r2SCAN+rVV10 gives SiCl4 adsorbed on Cu(100), with half a layer of Cl in fourfold hollows (c(2×2)) (coverage 0.99 per nm², intact) an E_def,surf of 0.00 eV, an E_def(adsorbate) of 0.00 eV, an interaction energy of the strained adsorbate and surface in the distortion/interaction analysis of -0.37 eV, an E_c^nl contribution to E_ads of -0.29 eV, a change in vibrational zero-point energy (ZPE) due to adsorption of 0.01 eV and a highest harmonic ν̃ of the adsorbate of 615 cm^-1.

r2SCAN gives an In atom (bonded to 5 O; 3.78 Å from the defect) at an O vacancy holding one H (charge +1; as H on metal; the missing O was bonded to 2 In and 1 Ga; nearest metals Ga at 1.8 Å, In at 2.3 Å, In at 2.7 Å, Zn at 3.2 Å and In at 3.5 Å) in low-density a-InGaZnO4 model with ρ = 4.75 g·cm⁻³ (remark: not checked against measurements; a learned potential made the glass; without the cell's charged background, about 0.2 eV higher per unit of positive charge; with the core hole its sign may differ) an In 1s XPS binding energy shift (initial-state approximation) referenced to the mean of all In sites in the defect-free film of 0.00 eV and an In 1s BE shift (initial state only, same atom, defective minus pristine) of 0.14 eV.